First-principles data

We ran r²SCAN on graphite (carbon) (P63/mmc, no. 194) (remark: doubtful: it includes the strain energy of another functional's geometry) and found that its ΔE relative to R-3m (form 1) is -2.26 meV/atom.